{"formula": "Ca₅SnTe₆", "sg": "P-3m1, No. 164", "case": "(01-12) surface", "xc": "r²SCAN+rVV10", "γ_surf [J/m^2]": 0.6}
{"formula": "NaS₃Zr₂", "sg": "P-3m1, No. 164", "xc": "r2SCAN", "mean atomic volume [A^3/atom]": 19}